First-principles data

CdSiPSb in I2₁2₁2₁, orthorhombic | GGA-PBEsol | bulk modulus K 63 GPa
Mn₃ZnS₂Te₂ in Pm, monoclinic, [001]–[010] shear strain: +3.6% | MACE-MPA-0 (machine-learned potential) (remark: doubtful) | strain energy per atom 1.006 meV/atom | shearing stress 0.349 GPa
K₂Li₂SeTe in P4mm, tetragonal, +2.4% strain along [110], no Poisson relaxation | r2SCAN+D3(BJ) (remark: without LO-TO splitting) | highest phonon wavenumber at q = 0 (without LO–TO splitting) 351 1/cm
Ba₂SrMoO₆ in Fm3̄m, cubic | PET-MAD-S 1.6+D3(BJ) (machine-learned potential) | mean atomic volume 15.7 Å^3/atom
ZrHf2S2Se4 in C2/m | rVV10 (remark: without LO-TO splitting) | highest phonon wavenumber at q = 0 (without LO–TO splitting) 295 1/cm
Ti₂Ge₅C₇ in R3m, rhombohedral | GGA-PBEsol | total (electronic + ionic) dielectric constant 16.4
LiCu3 in Pm-3m, +3.6% shear strain between [110] and [001] | r2SCAN meta-GGA | mean nearest-neighbour (NN) spacing 2.503 Å | minimum first-shell coordination distance d_min of Cu 2.503 Å | longest center-to-vertex distance in the Cu coordination polyhedron 2.568 Å
C15 TiCo2 in Fd-3m | HSE12 | min. optical phonon freq. at Γ (imag. as negative) -104.1 1/cm